{"formula": "MoFeB", "sg": "Pnma, orthorhombic", "case": "no spin", "xc": "DFT (r2SCAN)", "ΔEf [eV per atom]": -0.20}
{"formula": "HfZrB8", "sg": "Amm2, orthorhombic", "xc": "DFT (r2SCAN)", "total magnetic moment per atom [μB/atom]": 0.00}
{"formula": "LaSbTe", "sg": "I4/mmm, tetragonal", "xc": "DFT-PBE", "total magnetic moment per atom [μB/atom]": 0.00}
{"formula": "CdZnSe2", "sg": "I-42d, tetragonal", "xc": "r²SCAN+rVV10", "volume [Å³ per atom]": 25.2}